DFT results

1. Cs4Mn3InCl12 (Im-3m, No. 229): DFT-HSE06 sizes of the largest moments within atomic spheres (Mn) 4.42 μB, sizes of the largest moments within atomic spheres (In) 0.29 μB